Calculated properties

| Compound | Space group | System | Method | Remark | Result |
|---|---|---|---|---|---|
| β-gallium sesquioxide | - | vacancy–carbon defect pair (V(O)–C(O)), 4-fold Ga-coordinated O site (mean distance 2.01 Å) and 3-fold Ga-coordinated O site (mean distance 1.87 Å), total magnetic moment 0 μB for q = +2 and 1 μB for q = +1, metastable configuration for q = +1 | DD-r²SCAN | one charge is never the lowest (negative U); the host also self-traps holes; such values missed their lab check | vertical emission energy for radiative hole capture at charge state +1 1.80 eV |
| monoclinic HfO2 | P21/c | C on O's site next to Sn on Hf's site, on the O site with 4 Hf neighbours at a mean 2.20 Å, net spin 1 μB at charge -1 and 0 μB at charge -2 | DD-r²SCAN | one charge is never the lowest (negative U); such values missed their lab check | vertical photoluminescence energy for electron capture at charge -1 1.99 eV; vertical optical ionization energy, electron to the conduction band, initial charge state -2 4.02 eV |